Simulation summary

crystal & space group & theory & density of states at the Fermi energy including spin-orbit interaction [per eV per atom] \\
\hline
Hf$_{2}$FeSrN$_{4}$ & Cmcm, No. 63 & DFT-r2SCAN & 0.23 \\